Calculated properties

DFT-PBEsol run on In2S3 (diindium trisulfide) (#167), (10-11) surface plane, thickness t = 8.2 Å (remark: doubtful: it includes the strain energy of another functional's geometry) finished: γ_surf = 0.19 J m⁻²
MACE-MPA-0 (machine-learned potential) run on ordered InP0.5Sb0.5 (#166), (11-20) surface plane, thickness t = 6.0 Å finished: γ_surf = 0.35 J m⁻²
r²SCAN+rVV10 run on AlMnCrSb (#4), (001) surface plane, thickness t = 9.9 Å (remark: doubtful: it includes the strain energy of another functional's geometry) finished: γ_surf = 0.77 J m⁻²
DFT-PBE run on SnGeSiN4 (#11), (010) surface plane, thickness t = 4.7 Å (remark: doubtful: it includes the strain energy of another functional's geometry) finished: γ_surf = 1.82 J m⁻²
DFT-PBEsol run on TiCaO2Te (#156), (11-20) surface plane, thickness t = 5.5 Å (remark: doubtful: it includes the strain energy of another functional's geometry) finished: γ_surf = 0.49 J m⁻²
DFT-PBEsol run on ordered Sn0.5Si0.5O2 (#65), (010) surface plane, thickness t = 9.7 Å finished: γ_surf = 1.34 J m⁻²
AM05 run on InYTeSe (#160), (11-20) surface plane, thickness t = 4.2 Å (remark: doubtful: it includes the strain energy of another functional's geometry) finished: γ_surf = 0.41 J m⁻²
MEAM (force field) run on CuCo (#12), (100) surface plane, thickness t = 4.1 Å finished: γ_surf = 1.39 J m⁻²
DFT-PBE run on MoCrCN (#156), (11-20) surface plane, thickness t = 8.4 Å (remark: doubtful) finished: γ_surf = 2.29 J m⁻²
r²SCAN+rVV10 run on TiNi2AuZn2 (P4mm), (110) surface, 8.4 Å film (remark: doubtful: it includes the strain energy of another functional's geometry) finished: γ_surf = 1.78 J m⁻²
DFT-PBE run on ordered W0.5Mo0.5 (#67), (010) surface plane, thickness t = 8.9 Å (remark: doubtful: it includes the strain energy of another functional's geometry) finished: γ_surf = 2.99 J m⁻²
DFT-PBE run on Ta3CN2 (#44), (010) surface plane, thickness t = 13.5 Å (remark: doubtful: it includes the strain energy of another functional's geometry) finished: γ_surf = 3.51 J m⁻²